First-principles data

Task: estimate the vdW-DF2 result for Cu in Fm-3m.
Answer: N(E) within ~0.2 eV of EF 0.295 states/eV per atom, average vF 11.59 10⁵ m/s, free-carrier plasma energy averaged over all directions 9.013 eV and direction-averaged ρλ 7.089 10⁻¹⁶ Ω m²
As measured, it has a plasma energy of 9.3 eV (bulk, Drude parameter).